r²SCAN+U shifted to the HSE06 gap predicts that rhombohedral Zn$_2$CoF$_6$ (R3, rhombohedral) has a refractive index at long wavelengths of 1.51, an electronic permittivity of 2.28, a refractive index at 589 nm of 1.52, a birefringence at long wavelengths of 0.010, a birefringence at 589 nm of 0.011 and a Abbe number of 67.

r²SCAN+rVV10 shifted to the HSE06 gap predicts that tetragonal K$_5$CuO$_2$S (P4/mmm, tetragonal) has a refractive index at long wavelengths of 1.72, an electronic permittivity of 2.95, a refractive index at 589 nm of 1.78, a birefringence at long wavelengths of 0.022, a birefringence at 589 nm of 0.028 and a Abbe number of 16.

r²SCAN shifted to the HSE06 gap gives Cs2K3IrO6 (C2/m) a refractive index at long wavelengths of 2.43, an electronic permittivity of 5.90, a refractive index at 589 nm of 2.14, a birefringence at long wavelengths of 0.469, a birefringence at 589 nm of 0.824 and an onset of direct absorption at 1 per μm of 1.34 eV.

r²SCAN+rVV10 shifted to the HSE06 gap gives triclinic C$_{10}$H$_{17}$Cl$_4$N$_3$V (P$\bar{1}$, triclinic) a refractive index at long wavelengths of 1.73, an electronic permittivity of 3.01, a refractive index at 589 nm of 1.77, a birefringence at long wavelengths of 0.296, a birefringence at 589 nm of 0.346 and a Abbe number of 24.

r²SCAN+rVV10 shifted to the HSE06 gap predicts that Sr2B2S5 (P1) has a refractive index at long wavelengths of 2.04, an electronic permittivity of 4.16, a refractive index at 589 nm of 2.12, a birefringence at long wavelengths of 0.270, a birefringence at 589 nm of 0.317 and a Abbe number of 18.

r²SCAN+rVV10 shifted to the HSE06 gap gives monoclinic C$_4$H$_4$BrCuO$_4$PS (P2$_1$/c, monoclinic) a refractive index at long wavelengths of 1.80, an electronic permittivity of 3.25, a refractive index at 589 nm of 1.84, a birefringence at long wavelengths of 0.280, a birefringence at 589 nm of 0.299 and a Abbe number of 26.

r²SCAN shifted to the HSE06 gap gives triclinic Y$_6$O$_5$F$_8$ (P1, triclinic) a refractive index at long wavelengths of 1.73, an electronic permittivity of 2.98, a refractive index at 589 nm of 1.74, a birefringence at long wavelengths of 0.041, a birefringence at 589 nm of 0.044 and a Abbe number of 62.

r²SCAN+U+rVV10 shifted to the HSE06 gap gives trigonal TlVSbI$_6$ (P312, trigonal) a refractive index at long wavelengths of 2.44, an electronic permittivity of 5.93, a refractive index at 589 nm of 2.71, a birefringence at long wavelengths of 0.051, a birefringence at 589 nm of 0.073 and an onset of direct absorption at 1 per μm of 2.56 eV.

When Cu(NO3)2 (phase not stated) is measured, the refractive index is 1.709 (at 589 nm, least principal value). r²SCAN shifted to the HSE06 gap predicts that orthorhombic copper(II) nitrate (Pmn2$_1$, orthorhombic) has a refractive index at long wavelengths of 1.67, an electronic permittivity of 2.78, a refractive index at 589 nm of 1.70, a birefringence at long wavelengths of 0.093, a birefringence at 589 nm of 0.105 and a Abbe number of 23.

r²SCAN+rVV10 shifted to the HSE06 gap predicts that K4Y3NpS8 (R-3m) has a refractive index at long wavelengths of 2.19, an electronic permittivity of 4.80, a refractive index at 589 nm of 2.43, a birefringence at long wavelengths of 0.191, a birefringence at 589 nm of 0.426 and an onset of direct absorption at 1 per μm of 1.91 eV.

r²SCAN+U shifted to the HSE06 gap predicts that rhombohedral CeUO$_4$ (R$\bar{3}$m, rhombohedral) has a refractive index at long wavelengths of 2.50, an electronic permittivity of 6.25, a birefringence at long wavelengths of 0.724, a birefringence at 589 nm of 1.758, an onset of direct absorption at 1 per μm of 1.66 eV and a theoretical onset above band gap of 0.08 eV.

r²SCAN+U shifted to the HSE06 gap gives monoclinic La$_2$ZnMnO$_6$ (C2/m, monoclinic) a refractive index at long wavelengths of 2.30, an electronic permittivity of 5.30, a refractive index at 589 nm of 2.40, a birefringence at long wavelengths of 0.050, a birefringence at 589 nm of 0.055 and a Abbe number of 17.

r²SCAN+rVV10 shifted to the HSE06 gap gives tetragonal InGa$_2$I$_3$ (I4/mmm, tetragonal) a refractive index at long wavelengths of 2.82, an electronic permittivity of 7.97, a refractive index at 589 nm of 3.33, a birefringence at long wavelengths of 0.010, a birefringence at 589 nm of 0.031 and an onset of direct absorption at 1 per μm of 1.59 eV.

r²SCAN shifted to the HSE06 gap predicts that Cs2KCrH6 (Fm-3m) has a refractive index at long wavelengths of 1.74, an electronic permittivity of 3.03, a refractive index at 589 nm of 1.78, a Abbe number of 30, an onset of direct absorption at 1 per μm of 5.36 eV and a theoretical onset above band gap of 0.54 eV.

r²SCAN shifted to the HSE06 gap with spin–orbit coupling gives tetragonal Ba$_2$Ca$_2$Bi$_2$S (I4/mmm, tetragonal) a refractive index at long wavelengths of 3.23, an electronic permittivity of 10.4, a refractive index at 589 nm of 3.54, a birefringence at long wavelengths of 0.338, a birefringence at 589 nm of 0.499 and an onset of direct absorption at 1 per μm of 0.49 eV.

r²SCAN shifted to the HSE06 gap predicts that Ca2EuRuO6 (Pc) has a refractive index at long wavelengths of 2.26, an electronic permittivity of 5.10, a refractive index at 589 nm of 2.52, a birefringence at long wavelengths of 0.075, a birefringence at 589 nm of 0.159 and an onset of direct absorption at 1 per μm of 2.50 eV.